[r2SCAN+rVV10 and r2SCAN] In7AlP8 (space group F-43m): stiffness matrix element C11 = 104 GPa, stiffness matrix element C12 = 58.1 GPa, stiffness matrix element C44 = 47.6 GPa
[DFT (r2SCAN)] Sr2P7Br (space group P213, cubic): stiffness matrix element C11 = 36.9 GPa, stiffness matrix element C12 = 31.0 GPa, stiffness matrix element C44 = 13.3 GPa
[r2SCAN+rVV10 and r2SCAN] ordered Mg0.2Cd0.8Te (space group R3m, rhombohedral): stiffness matrix element C11 = 63.6 GPa, stiffness matrix element C12 = 32.7 GPa, stiffness matrix element C13 = 28.7 GPa, stiffness matrix element C33 = 66.7 GPa, stiffness matrix element C44 = 11.6 GPa, stiffness matrix element C14 = -5.3 GPa
[DFT (r2SCAN)] CdZnS2 (space group I-42d): stiffness matrix element C11 = 90.3 GPa, stiffness matrix element C12 = 59.9 GPa, stiffness matrix element C13 = 59.4 GPa, stiffness matrix element C33 = 84.6 GPa, stiffness matrix element C44 = 35.9 GPa, stiffness matrix element C66 = 35.2 GPa